Calculated properties

Task: estimate the r2SCAN ΔSCF result for an O atom (neighbours In at 2.01 Å (which has 6 O), In at 2.10 Å (5 O), In at 2.14 Å (6 O)) in amorphous In2O3 (defect-free, melt-quenched sample 5) (remark: not checked against measurements; a learned potential made the glass).
Answer: E_B(O 1s) − ⟨E_B(O 1s, defect-free film)⟩ -0.08 eV

Task: estimate the r2SCAN ΔSCF on HSE06 geometries result for an O atom (bonded to 1 H at 0.97 Å and 1 Sn at 1.96 Å with an angle of 109°; bonded to the added H and Sn; 1.1 Å into the amorphous InGaZnO4 from the interface) at Sn on Ga's site with added H (charge +2; 1.1 Å into the amorphous InGaZnO4 from the interface) in a stack of non-crystalline Al2O3 layer over a non-crystalline InGaZnO4 underlayer (remark: atoms' shifts narrowly missed their lab check; one small model of the interface; includes a wider rearrangement of the stack).
Answer: ΔE_B(O 1s) relative to the same atom in the defect-free system 1.35 eV

Q: What does r2SCAN ΔSCF give for a zirconium substitutional on yttrium adjacent to the yttrium vacancy in cubic Y2O3 (Ia-3) (charge -2, on the Y site with 6 O at 2.28 Å and the Y site with 6 O at 2.25 to 2.33 Å, atom: O with 3 Y at 2.13 to 2.24 Å, 2.6 Å from the defect) (remark: such values missed their lab check)?
A: The ΔE_B(O 1s) relative to the perfect crystal is -1.26 eV, the initial-state contribution to the O 1s core-level shift relative to the perfect crystal is -1.25 eV and the final-state relaxation contribution to the O 1s BE shift from the perfect-lattice value is -0.01 eV.

Task: estimate the HSE06 ΔSCF on r2SCAN geometries result for a scandium substitutional on hafnium adjacent to a titanium substitutional on hafnium in ordered Hf0.5Zr0.5O2 (Pc) (polar orthorhombic phase, Hf and Zr in alternate (001) planes, charge -1, atom: O with 1 Ti at 1.83 Å, 1 Zr at 2.23 Å and 1 Sc at 2.27 Å, 1.8 Å from the defect) (remark: such values missed their lab check).
Answer: oxygen 1s core-electron binding energy minus its value at the same site in the defect-free lattice -0.20 eV and O 1s XPS chemical shift vs. the mean of all oxygen sites in the defect-free crystal -0.44 eV

Q: What does HSE06 ΔSCF give for an O atom (bonded to 2 Si at 1.60 to 1.64 Å with an angle of 133°; 5.9 Å from the defect's centre; 2.5 Å into the amorphous SiO2 from the interface) at an O vacancy (charge 0; 3.4 Å into the amorphous SiO2 from the interface) in a stack of m-HfO2(001) on a-SiO2 (remark: atoms' shifts narrowly missed their lab check; one small model of the interface; includes this model's interface dipole)?
A: The O 1s binding energy shift with respect to the average peak position within the monoclinic HfO2 without the defect is 1.42 eV.

Q: What does r2SCAN ΔSCF on r2SCAN+rVV10 geometries give for an O atom (in O2Ru; bonded to Ru, and to 3 Ti of the surface; one of 2 alike) of reacted RuO4 (split into ORu (on Ti) and 3 × O (on Ti)) on pristine Ti(0001) (adsorbed at a surface density of 0.84 × 10¹⁴ per cm²) (remark: not checked against measurements; other products may be lower)?
A: The O 1s BE shift (after adding the work function of the surface without adsorbates, reference: O attached to Ru in RuO4 vapor) is -4.01 eV, the O 1s BE shift, initial-state part (adsorbate-free surface WF added, reference: O bonded to Ru in gas-phase RuO4) is -1.43 eV and the O 1s BE shift due to final-state effects, referenced to O bound to Ru in RuO4 vapor (WF of the adsorbate-free surface added to the BE) is -2.58 eV.

Task: estimate the r2SCAN ΔSCF result for Si on Hf's site next to W on Hf's site in monoclinic HfO2 (P21/c) (charge +2, atom: O with 1 W at 1.87 Å and 2 Hf at 2.30 to 2.35 Å, 1.9 Å from the defect) (remark: such values missed their lab check).
Answer: oxygen 1s core-electron binding energy minus its value at the same site in the defect-free lattice 0.42 eV, O 1s XPS chemical shift vs. the mean of all oxygen sites in the defect-free crystal 0.67 eV, O 1s initial-state CLS vs. the equivalent site in defect-free bulk 0.89 eV and core-hole screening component of the oxygen 1s XPS chemical shift vs. the same crystallographic site in the defect-free crystal -0.47 eV

Task: estimate the r2SCAN ΔSCF on HSE06 geometries result for an O atom (bonded to 2 Si at 1.62 Å with an angle of 123°; 4.8 Å from the defect's centre; 5.7 Å into the amorphous SiO2 from the interface) at an O vacancy (charge 0; 3.2 Å into the amorphous SiO2 from the interface) in a stack of non-crystalline SiO2 layer over a non-crystalline InGaZnO4 underlayer (remark: atoms' shifts narrowly missed their lab check; one small model of the interface; includes this model's interface dipole).
Answer: O 1s chemical shift from the average binding energy in the bulk-like region of the amorphous InGaZnO4 in the absence of the defect 1.53 eV

Q: What does PBEsol ΔSCF on HSE06+D3(BJ) geometries give for an O atom (bonded to 4 Hf at 2.11 to 2.27 Å; 2.6 Å from the defect's centre; 5.0 Å into the amorphous HfO2 from the interface) at an O vacancy (charge 0; 6.4 Å into the amorphous HfO2 from the interface) in a stack of a-HfO2-coated WSe2 monolayer (remark: atoms' shifts narrowly missed their lab check; one small model of the interface)?
A: The ΔE_B(O 1s) relative to the same atom in the defect-free system is -0.05 eV, the initial-state part of the defect-induced O 1s BE shift (same atom, with vs. without the defect) is 0.07 eV and the core-hole screening contribution to the O 1s shift with respect to the same atom in the absence of the defect is -0.12 eV.

Q: What does HSE06 ΔSCF give for an O atom (bonded to 3 Al at 1.72 to 1.83 Å; 2.3 Å from the defect's centre; 2.6 Å into the amorphous Al2O3 from the interface) at an O vacancy (charge 0; 4.2 Å into the amorphous Al2O3 from the interface) in a stack of non-crystalline HfO2 layer over a non-crystalline Al2O3 underlayer (remark: atoms' shifts narrowly missed their lab check; one small model of the interface)?
A: The ΔE_B(O 1s) relative to the same atom in the defect-free system is 0.02 eV.

Task: estimate the PBEsol ΔSCF on r2SCAN+rVV10 geometries result for an O atom (in C11H10Co2O5; bonded to C; O-C 1.16 Å; one of 4 alike) of the adsorbed product of the step CCTBA → CO* + C11H10Co2O5* (CCTBA dissociates at its Co-C bond) on pristine Cu(111) (adsorbed at a surface density of 1.14 × 10¹⁴ per cm²) (remark: not checked against measurements; the product may have lower forms).
Answer: ΔE_B(O 1s) + Φ(adsorbate-free surface), relative to gaseous Co2(CO)6(HC≡CtBu), O bonded to C -2.70 eV

Q: What does HSE06 ΔSCF give for an O atom (bonded to 2 Si at 1.61 to 1.63 Å with an angle of 142°; 3.0 Å from the defect's centre; 1.3 Å into the amorphous SiO2 from the interface) at a Si dangling bond (backed by three O) (charge 0; spin moment 1 μB; 1.2 Å into the amorphous SiO2 from the interface) in a stack of model structure 2 for the SiO2-on-Si(111) system (remark: atoms' shifts narrowly missed their lab check; one small model of the interface; the mean of any spin-split line)?
A: The ΔE_B(O 1s) relative to the same atom in the defect-free system is 0.00 eV.

Task: estimate the PBEsol ΔSCF on r2SCAN geometries result for Mo on Ti's site in rutile TiO2 (P42/mnm) (charge +2, atom: O with 1 Mo at 1.84 Å and 2 Ti at 2.10 to 2.12 Å, 1.8 Å from the defect) (remark: such values missed their lab check).
Answer: ΔE_B(O 1s) relative to the perfect crystal 0.52 eV

Task: estimate the PBEsol ΔSCF on HSE06 geometries result for an O atom (bonded to 3 Al at 1.75 to 1.82 Å; 2.6 Å from the defect's centre; 3.3 Å into the amorphous Al2O3 from the interface at the N face (000-1) of GaN) at interstitial H (charge -1; 3.2 Å into the amorphous Al2O3 from the interface at the N face (000-1) of GaN) in a stack of Al2O3/GaN(0001) stack (remark: atoms' shifts narrowly missed their lab check; one small model of the interface; the glass has partly ordered; includes a wider rearrangement of the stack).
Answer: ΔE_B(O 1s) relative to the same atom in the defect-free system -0.59 eV, initial-state part of the defect-induced O 1s BE shift (same atom, with vs. without the defect) -0.51 eV and core-hole screening contribution to the O 1s shift with respect to the same atom in the absence of the defect -0.08 eV

Q: What does HSE06 ΔSCF on r2SCAN+rVV10 geometries give for an O atom (in CH3O3S; bonded to S; accepting 2 H bonds from O) of the adsorbed product of the step OH* + MeSO3H → O3SMe* + H2O on α-cristobalite SiO2(101) with 4.9 single silanols per nm² (coverage 0.61 per nm²) (remark: not checked against measurements; the product may have lower forms)?
A: The O 1s XPS chemical shift from O bound to S in gas-phase methanesulfonic acid (MSA) is -0.06 eV.

Q: What does LAK ΔSCF on r2SCAN geometries give for an O atom (neighbours Ga at 1.93 Å (which has 5 O), In at 2.18 Å (6 O), In at 2.20 Å (6 O), In at 2.23 Å (5 O); 3.97 Å from the defect) at an O vacancy with one H 2.0 Å away (charge -1; as H on metal; the missing O was bonded to 3 In; the metals nearest to the vacant site are In at 1.7 Å, In at 1.7 Å, In at 2.2 Å, Ga at 3.6 Å and Ga at 3.6 Å) in amorphous oxide with a metal composition of In:Ga:Zn = 3:1:2 (remark: not checked against measurements; a learned potential made the glass; metals trap two of the electrons, and in HSE06 such forms are almost never as stable as charge +1; without the cell's charged background, about 0.2 eV higher per unit of positive charge)?
A: The E_B(O 1s) − ⟨E_B(O 1s, defect-free film)⟩ is -0.37 eV.